Relaxed structures from a DFT study of Pt on Si's site in SiC (F-43m)

They can include metastable forms and reference structures, such as a clean host or a free molecule. Learned potentials proposed many of the starting structures, and made any amorphous part.

A periodic cell (C128PtSi127, charge -1, net moment 3 μB), relaxed in r2SCAN:
256
Lattice="-8.7133 8.7133 8.7133 8.7133 -8.7133 8.7133 8.7133 8.7133 -8.7133" pbc="T T T"
Si 6.536 8.714 -6.534
C 5.445 7.625 -5.446
C 9.781 7.603 -5.444
Si 4.355 4.356 -4.354
Si 8.711 4.356 -4.356
Si 6.533 6.534 -4.356
Si 10.888 6.534 -4.353
Si 8.711 8.711 -4.353
C 3.266 3.268 -3.266
C 7.625 3.268 -3.269
C 11.981 3.268 -3.268
C 5.445 5.447 -3.269
C 9.799 5.442 -3.265
C 7.619 7.622 -3.265
C 5.445 9.804 -3.268
C 3.266 11.98 -3.268
Si 4.356 2.178 -2.173
Si 13.069 2.178 -2.178
Si 6.533 4.356 -2.178
Si 10.89 4.356 -2.176
Si 4.354 6.543 -2.186
Si 8.711 6.534 -2.176
Si 6.533 8.713 -2.176
Si 4.356 10.892 -2.178
Si 2.178 13.07 -2.176
C 11.979 1.09 -1.088
C 16.334 1.089 -1.09
C 5.447 3.27 -1.094
C 9.803 3.268 -1.09
C 7.623 5.446 -1.088
C 11.98 5.439 -1.082
C 3.265 5.467 -1.109
C 5.445 7.626 -1.09
C 9.799 7.622 -1.085
C 3.267 9.802 -1.088
C 7.616 9.803 -1.082
C 1.095 11.98 -1.082
C 3.266 14.157 -1.09
Si -0.001 0.001 0.002
Si 13.069 0.003 0.004
Si 2.165 2.18 -0.011
Si 6.546 2.176 -0.011
Si 10.888 2.178 0.001
Si 4.354 4.369 -0.011
Si 8.712 4.356 0.002
Si 13.069 4.353 0.004
Si 2.175 6.536 -0.002
Si 6.533 6.535 0.002
Si 10.891 6.534 0.001
Si 4.355 8.711 0.001
Si 8.711 8.713 0.001
Si 2.181 10.892 0.004
Si 6.531 10.892 0.004
Si 0 13.07 0.001
C 5.558 0.976 0.977
C 3.154 3.38 0.977
C 11.979 -1.088 1.091
C 16.335 -1.09 1.09
C 1.083 1.087 1.088
C 9.801 1.089 1.089
C 14.159 1.091 1.091
C -1.09 3.268 1.089
C 7.628 3.27 1.088
C 11.979 3.266 1.091
C 9.803 5.447 1.09
C 1.067 5.467 1.088
C 5.447 5.451 1.088
C 3.266 7.624 1.089
C 7.625 7.626 1.09
C 1.089 9.802 1.091
C 5.443 9.802 1.091
C -1.091 11.98 1.089
C 3.268 11.982 1.091
C 1.087 14.157 1.09
Si 4.356 -2.174 2.179
Si 13.069 -2.178 2.179
Si 2.165 -0.012 2.181
Si 6.546 -0.012 2.177
Si 10.888 0.001 2.178
Si 0.004 2.178 2.179
Pt 4.356 2.179 2.179
Si 8.708 2.178 2.179
Si 13.069 2.178 2.179
Si -2.177 4.356 2.178
Si 2.165 4.369 2.177
Si 6.546 4.369 2.181
Si 10.888 4.356 2.179
Si -0.009 6.543 2.178
Si 4.356 6.53 2.179
Si 8.72 6.543 2.18
Si 2.178 8.711 2.178
Si 6.533 8.711 2.179
Si -0.001 10.892 2.179
Si 4.356 10.892 2.179
Si 2.178 13.072 2.179
Si -0.009 15.24 2.18
C 3.266 -3.267 3.269
C 7.625 -3.269 3.268
C 11.981 -3.268 3.268
C 5.447 -1.094 3.27
C 9.803 -1.091 3.268
C -1.09 1.089 3.269
C 7.628 1.087 3.27
C 11.979 1.091 3.266
C 1.083 3.27 3.27
C 9.801 3.268 3.269
C 14.159 3.266 3.266
C -1.092 5.447 3.268
C 11.979 5.445 3.267
C 3.264 5.451 3.27
C 7.644 5.467 3.269
C -3.27 7.625 3.268
C 1.087 7.626 3.268
C 5.445 7.624 3.269
C -1.091 9.804 3.268
C 3.268 9.802 3.266
C 7.622 9.802 3.267
C 1.089 11.981 3.267
C 5.443 11.982 3.266
C -1.097 14.152 3.267
C 3.154 0.977 3.381
C 5.558 3.38 3.381
Si 4.355 -4.354 4.357
Si 8.711 -4.357 4.356
Si 6.533 -2.178 4.356
Si 10.891 -2.177 4.356
Si 4.354 -0.012 4.369
Si 8.712 0.001 4.356
Si 13.069 0.003 4.354
Si -2.177 2.178 4.357
Si 2.165 2.176 4.369
Si 6.546 2.18 4.369
Si 10.888 2.179 4.357
Si -0.001 4.356 4.356
Si 4.358 4.369 4.369
Si 8.713 4.359 4.36
Si 13.069 4.353 4.354
Si -2.179 6.534 4.356
Si 2.178 6.535 4.356
Si 6.537 6.536 4.36
Si -4.357 8.714 4.36
Si 0 8.713 4.356
Si 4.356 8.711 4.357
Si -2.18 10.891 4.36
Si 2.181 10.892 4.354
Si 6.531 10.892 4.354
C 5.445 -3.269 5.448
C 9.799 -3.265 5.443
C 7.623 -1.089 5.446
C 11.98 -1.082 5.439
C 9.803 1.089 5.448
C -1.092 3.268 5.448
C -3.269 5.439 5.439
C 1.088 5.446 5.446
C 9.805 5.448 5.449
C -1.088 7.622 5.443
C 3.266 7.626 5.448
C 7.625 7.628 5.448
C -3.268 9.802 5.447
C 1.095 9.803 5.439
C 5.444 9.802 5.446
C 3.265 -1.11 5.467
C 1.067 1.088 5.467
C 5.447 1.087 5.451
C 3.264 3.27 5.451
C 7.644 3.269 5.467
C 5.446 5.467 5.467
Si 6.533 -4.357 6.534
Si 10.888 -4.354 6.535
Si 4.354 -2.186 6.544
Si 8.711 -2.177 6.534
Si 2.175 -0.003 6.536
Si 6.533 0.001 6.535
Si 10.89 0.001 6.534
Si -0.009 2.177 6.544
Si 4.356 2.178 6.531
Si 8.72 2.18 6.544
Si -2.179 4.356 6.534
Si 2.178 4.356 6.535
Si 6.537 4.359 6.536
Si -4.357 6.527 6.527
Si 0 6.534 6.534
Si 4.357 6.543 6.544
Si 8.714 6.537 6.537
Si -6.535 8.715 6.536
Si -2.177 8.711 6.535
Si 2.178 8.713 6.534
Si 6.534 8.714 6.537
Si 0.007 10.89 6.527
C 5.445 -5.447 7.625
C 9.781 -5.444 7.604
C 7.619 -3.265 7.623
C 5.445 -1.091 7.627
C 9.799 -1.085 7.623
C 3.266 1.089 7.624
C 7.625 1.089 7.627
C -3.27 3.268 7.625
C 1.087 3.268 7.627
C 5.445 3.268 7.624
C -1.088 5.442 7.623
C 3.266 5.447 7.627
C 7.625 5.448 7.628
C -7.625 7.624 7.625
C -3.267 7.603 7.604
C 1.092 7.622 7.623
C 5.444 7.631 7.632
C -5.449 9.801 7.62
C -1.069 9.801 7.604
Si 6.536 -6.535 8.714
Si 8.711 -4.354 8.711
Si 6.533 -2.177 8.714
Si 4.355 0.001 8.712
Si 8.711 0.001 8.714
Si 2.178 2.178 8.711
Si 6.533 2.179 8.712
Si -4.357 4.359 8.714
Si 0 4.356 8.714
Si 4.356 4.356 8.712
Si -6.535 6.535 8.715
Si -2.177 6.534 8.711
Si 2.178 6.534 8.714
Si 6.534 6.536 8.715
Si -4.356 8.702 8.702
Si 0 8.711 8.711
C 5.445 -3.268 9.804
C 3.267 -1.088 9.803
C 7.616 -1.082 9.804
C 1.089 1.09 9.803
C 5.443 1.091 9.802
C -1.091 3.268 9.804
C 3.268 3.266 9.802
C -3.268 5.447 9.802
C 1.095 5.439 9.804
C 5.444 5.445 9.803
C -5.449 7.619 9.801
C -1.069 7.604 9.802
Si 4.356 -2.178 10.892
Si 2.181 0.003 10.892
Si 6.531 0.003 10.892
Si -0.001 2.178 10.892
Si 4.356 2.178 10.892
Si -2.18 4.359 10.892
Si 2.181 4.353 10.892
Si 6.531 4.353 10.892
Si 0.007 6.527 10.891
C 1.095 -1.082 11.981
C 3.268 1.091 11.982
C 1.089 3.267 11.982
C 5.443 3.266 11.982
Si 2.178 -2.177 13.071
Si 0 0.001 13.071
Si 2.178 2.179 13.073
C 3.266 -1.09 14.158
C 1.087 1.089 14.158
C -1.097 3.267 14.153
Si -0.009 2.18 15.241
